Crystal; Space group; Theory; Aggregate compressional wave velocity V_P [km/s]; Aggregate shear-wave velocity V_S [km/s]; Debye temperature from elastic constants [K]
In3Al2GaN6; #8; PET-OMat-S (machine-learned potential); 6.630; 3.716; 519.1
AlPb3; #221; PBEsol; 2.474; 0.963; 107.5
ordered Sn0.75Si0.25C; #215; PET-MAD-S 1.6 (machine-learned potential); 6.930; 4.089; 553.6
WSi3C4; #215; PBEsol; 7.646; 4.147; 615.6
Zn2ScInAl2O8; C2/m; PBEsol; 7.340; 3.960; 594.7
rock-salt CaTe; #225; PET-MAD-S 1.6 (machine-learned potential); 4.208; 2.490; 257.1
SnGe7; P-43m; LDA; 4.820; 2.914; 336.3
Al4P2AsSb; Cm; PBE; 6.115; 3.496; 402.9